Simulation summary

TiOF2 (space group Cc) by HSE06 → calculated min. direct gap 4.25 eV